Calculated properties

According to r²SCAN molecular dynamics, the recoil ejection of Zr from the surface of ZrO2(-111) (monoclinic), bare then modified, O ⟶ 2 Cl at 3.0 nm⁻² (kick along the outward normal to the Zr atom, which has 4 Zr-O and 2 Zr-Cl bonds to the surface and lies 2.35 Å below the highest atom, 1.33 nm² cell at 0 K, one trajectory after a recoil of 20.5 eV, the departing fragment being the kicked atoms with any ligands that hung on them, less any that have broken away) (remark: may be off, as the trajectory didn't conserve energy well) has a rise of the departing fragment (at 8.25 fs) of 0.53 Å, a rise of the departing fragment (at 17.34 fs) of 1.07 Å, a rise of the departing fragment (at 25.81 fs) of 1.51 Å, a rise of the departing fragment (at 37.09 fs) of 2.02 Å, a rise of the departing fragment (at 51.83 fs) of 2.56 Å and a rise of the departing fragment (at 69.99 fs) of 3.03 Å. According to r²SCAN molecular dynamics, the recoil ejection of MoH from the surface of (110) surface of molybdenum, initially bare, with 14.3 hydrogen atoms added per square nanometer (outward-normal kick to the whole MoH group incl. shared ligands, 10 Mo-Mo, 2 Mo-H and 2 H-Mo bonds to the surface, Mo 1.08 Å below the highest atom, 0.84 nm² cell, 0 K, single trajectory at 8.426 eV recoil, departing fragment = kicked atoms plus ligands still attached, minus any that broke away) has a rise of the departing fragment (at 13.99 fs) of 0.56 Å, a rise of the departing fragment (at 27.19 fs) of 1.03 Å, a rise of the departing fragment (at 42 fs) of 1.50 Å, a rise of the departing fragment (at 60.69 fs) of 2.04 Å, a rise of the departing fragment (at 80.46 fs) of 2.50 Å and a rise of the departing fragment (at 109.06 fs) of 3.03 Å. At the r²SCAN molecular dynamics level, the recoil ejection of Al from the surface of (110) surface of aluminum, initially bare, with 6.7 chlorine atoms added per square nanometer (kick along the outward normal to the Al atom, which has 7 Al-Al and 2 Al-Cl bonds to the surface and lies 2.08 Å below the highest atom, 0.90 nm² cell at 0 K, one trajectory after a recoil of 8.192 eV, the departing fragment being the kicked atoms with any ligands that hung on them, less any that have broken away) shows a rise of the departing fragment (at 7.15 fs) of 0.54 Å, a rise of the departing fragment (at 15.41 fs) of 1.07 Å, a rise of the departing fragment (at 28.81 fs) of 1.57 Å, a rise of the departing fragment (at 56.86 fs) of 2.03 Å, a rise of the departing fragment (at 92.4 fs) of 2.56 Å and a rise of the departing fragment (at 119.67 fs) of 3.07 Å. At the r²SCAN molecular dynamics level, the recoil ejection of Br from the surface of surface formed when 10.2 Br atoms per nm² are added to clean Si(100) with p(2×2) dimer buckling (kick along the outward normal to the Br atom, which has 1 Br-Si bond to the surface and is outermost, 1.18 nm² cell at 0 K, one trajectory after a recoil of 3.014 eV, the departing fragment being the kicked atoms with any ligands that hung on them, less any that have broken away) shows a rise of the departing fragment (at 375.07 fs) of 3.52 Å. According to r²SCAN molecular dynamics, the recoil ejection of HfS from the surface of reconstructed, initially unterminated m-HfO2(001) with S substituting for O (2.8 per nm²) (collective outward surface-normal recoil of 18.43 eV on HfS with its co-shared ligands, 4 Hf-O, 1 Hf-S and 1 S-Hf substrate bonds, Hf 1.16 Å below the highest atom, 1.06 nm² cell, 0 K, one trajectory, ejecta = kicked atoms and ligands that came along, less those that separated) has a rise of the departing fragment (at 128.03 fs) of 3.55 Å, a rise of the departing fragment (at 161.03 fs) of 4.03 Å, a rise of the departing fragment (at 201.88 fs) of 4.52 Å and a rise of the departing fragment (at 247.37 fs) of 5.01 Å. At the r²SCAN molecular dynamics level, the recoil ejection of SiCl2 from the surface of α-quartz SiO2(0001) with 9.7 geminal silanols per nm², then OH replaced by Cl at 6.3 per nm² (single-trajectory MD, 27.9 eV recoil of the whole SiCl2 group along the outward surface normal, 2 Si-O bonds to the surface, Si 3.86 Å below the highest atom, 1.44 nm² cell, 0 K, departing fragment including ligands taken along by the kicked atoms and excluding any that broke off) shows a rise of the departing fragment (at 66.77 fs) of 3.51 Å and a rise of the departing fragment (at 80.27 fs) of 4.01 Å.